First-principles data

According to ωB97X-D3(BJ), the gas-phase formation of WH(O)Cl3 and SiCl(CH3)3 from WOCl4 and SiH(CH3)3 via ligand exchange has a length of the first reactant's tungsten–chlorine bond undergoing reaction of 2.28 Å, a MBO(W–Cl) for the reacting bond in the first reactant of 1.10, a W Hirshfeld charge (first reactant) of 0.69 e, a second reactant's reacting Si–H bond length of 1.49 Å, a second-reactant Mayer bond order for the Si–H bond that undergoes reaction of 0.94 and a Hirshfeld (stockholder) charge of silicon in the second reactant of 0.36 e.